Calculated properties

| crystal | space group | case | functional | remark | ω_max(Γ) [cm⁻¹] |
|---|---|---|---|---|---|
| TaNi6In | P4/mmm | - | DFT (PBEsol) | without LO-TO splitting | 264 |
| TiSi5C6 | P3m1 | - | PET-OMat-S (machine-learned potential) | without LO-TO splitting | 883 |
| GeC2N4 | Pn-3m | constrained to the SiC2N4 lattice | DFT (PBEsol) | without LO-TO splitting | 2618 |
| AgRhSe2 | R3m | - | PET-MAD-S 1.6+D3(BJ) (machine-learned potential) | without LO-TO splitting | 252 |